Calculated properties

Q: What does DFT-r2SCAN give for the symmetric tilt boundary on the (10-14) plane of hcp osmium, rotation axis [1-210] (remark: this method missed its lab check)?
A: The grain boundary energy per unit area is 2.233 J/m^2 and the interfacial excess volume per unit area is 0.27 Å.

Task: estimate the optB88-vdW on rev-vdW-DF2 geometries result for an ordered monolayer of the amine C12H27N (R-NH2 → RNH2*, R = dodecyl) on clean monoclinic HfO2(001) (2.53 molecules per nm², 2 per cell) (remark: this kind of calculation missed its lab check; such changes were mostly too negative; includes a rearrangement of the surface).
Answer: ΔΦ (vacuum level shift, no band bending) -1.62 eV

Task: estimate the PBEsol on rescaled r²SCAN geometries result for a freestanding [0001]-oriented nanowire, 0.48 nm in diameter, of VSi2 (vanadium disilicide) (space group P6222, No. 180) (9 atoms per repeat, as V3Si6) (remark: partly reconstructed from the ideal cut; functionals differ widely on its moments).
Answer: largest local magnetic moment on any atom 0.05 Bohr magnetons, minimum atomic magnetic moment m_min (negative when opposite to the largest moment) 0.00 Bohr magnetons and net magnetic moment per 9-atom cell (sum of atomic moments) 0.12 Bohr magnetons

Q: What does ωB97M-V/SMD//B3LYP-D4 give for the aqueous cleavage of the Sc-O bond of Sc(OH)F(H2O)-OSc(OH)2(H2O) (a cluster model of Sc2O3) by HF (3 further explicit waters, etchant at 1 mol/L, a path on which the metal first binds the new group) (remark: this method missed its lab check; the change with temperature is unreliable; the metal has fewer neighbors than in many solids, so may react far more easily than its film; the metal may hold too few waters; ωB97M-V's barriers on metals are below measured ones; forms with a further bridge, which can be much lower, were left out)?
A: The largest free energy barrier at 80 °C measured from the reactants or any preceding minimum is 43.8 kJ/mol and the log10 of the Eyring rate constant per bond (s⁻¹) at 80 °C and 1 M etchant is 6.4.

Q: What does optB88-vdW//rev-vdW-DF2 give for the surface reaction CH2CHCH* → CHCHCH* + H* on the Si-terminated MnP-type RhSi(011) surface (axes b < a < c) (remark: the same calculation in rev-vdW-DF2 missed its lab check)?
A: The E_a from the adsorbed reactant is 0.78 eV.

Task: estimate the PBE0-D3(BJ) result for gaseous [La(OH)3]2.
Answer: shortest La-O distance, centre to ligand 2.146 Å, r_max(La–O), central atom to ligand 2.416 Å, intrinsic atomic orbital charge on the central La 1.34 e, QTAIM atomic charge q(La) at the central atom 2.25 e and interatomic distance between the two central atoms 3.870 Å

Task: estimate the PBEsol ΔSCF on HSE06 geometries result for an O atom (bonded to 1 Si at 1.69 Å and 2 Al at 1.83 to 1.90 Å; 1.0 Å into the amorphous Al2O3 from the interface) in a stack of Al2O3/Si(001) (remark: atoms' shifts narrowly missed their lab check; one small model of the interface).
Answer: E_B − ⟨E_B⟩ for O 1s (average taken inside the amorphous Al2O3) 0.69 eV, initial-state contribution to the O 1s core-level shift relative to the mean line inside the amorphous Al2O3 1.23 eV and electronic relaxation contribution to the O 1s BE shift from the average over interior oxygen atoms of the amorphous Al2O3 -0.54 eV

Task: estimate the DFT-r2SCAN result for vacancy-assisted diffusion of substitutional lanthanum on gallium sites in wurtzite gallium nitride (path: the lowest for long-range travel within one plane, charge -3) (remark: a rival form or path lies close; not checked against measurements).
Answer: migration barrier at a hydrostatic volumetric strain of -1.5% 2.773 eV, migration barrier at a hydrostatic volumetric strain of +1.5% 2.678 eV, hopping barrier for (001) biaxial strain of +2% 2.476 eV, migration energy at -1% strain under uniaxial stress along [100], most favorable orientation 2.872 eV and migration energy at +1% strain under uniaxial stress along [100], most favorable orientation 2.739 eV